Computed values

Task: estimate the DD-RSH-CAM result for Cl on S's site in zinc-blende CdS (F-43m).
Answer: nearest-neighbour Cl–Cd distance, charge state +1 2.74 Å and Cl dopant offset from the lattice site at q = +1 0.01 Å